Calculated properties

HfFeMnSi2 (space group I-4m2) was studied in LDA (remark: without LO-TO splitting), where its highest phonon wavenumber at q = 0 (without LO–TO splitting) equals 490 cm^-1.

Within HSE, moganite (silicon(IV) oxide) (+0.8% biaxial strain in the (010) plane) is found to have a calculated band gap of 7.72 eV. In the lab, unstrained SiO2 (phase not stated) shows a band gap of 9.0 eV (300 K).